Calculated properties

NiCp(NO) adsorbed on Ni/Si-terminated NiSi(010) (axes b < a < c) by optB88-vdW//rev-vdW-DF2 (remark: the same calculation in rev-vdW-DF2 missed its lab check) → adsorption energy, with more negative values meaning stronger binding -2.93 eV, energy of formation from Ni(s), CH4(g), NH3(g), H2O(g) and H2(g) 6.19 eV
non-defect O atom near the interface of a-InGaZnO4 with an a-SiO2 overlayer (interface model 2), 6.6 Å into the amorphous InGaZnO4 from interface 1, total charge +1, reaction: O-H → H on another O, sought towards the channel's middle by r2SCAN (remark: one path at one site in one model; only H's modes are counted; not checked against measurements) → zero-point energy contribution to the forward reaction barrier for hydrogen (¹H) -0.134 eV, zero-point energy contribution to the forward reaction barrier for deuterium -0.095 eV, ΔZPE of the reverse barrier with hydrogen -0.115 eV, zero-point vibrational energy correction to the reverse activation barrier, deuterium isotope -0.081 eV, reaction ZPE change, products minus reactants, with ¹H -0.019 eV, zero-point vibrational energy (ZPVE) correction to the energy of reaction, deuterium case -0.013 eV
the aqueous cleavage of the Si-N bond of SiCl(OH)2-NHSiH3 (a cluster model of nitride with leftover Cl) by HF with H3O⁺, 3 further explicit waters, etchant at 1 mol/L, its parts already together, associative path by LC-ωPBE-D3(BJ)/SMD//B3LYP-D4 (remark: this method missed its lab check; ωB97M-V's Si-N barriers are far below those from measured etch rates) → activation free energy at 25 °C (largest rise from the reactants or any earlier minimum) 47.9 kJ/mol, log10 k (Eyring, per bond, k in s⁻¹, 25 °C, 1 M preassociated etchant) 4.4
O interstitial in amorphous In-Ga-Zn-O (In:Ga:Zn = 4:1:1), charge -2, as an oxide ion, with O bonded to Ga at 1.93 Å, Zn at 1.99 Å, In at 2.12 Å, In at 2.52 Å by r2SCAN (remark: a learned potential made the glass) → highest harmonic LVM wavenumber of the defect in a rigid host 533 cm-1, QTAIM charge of that O atom -1.30 e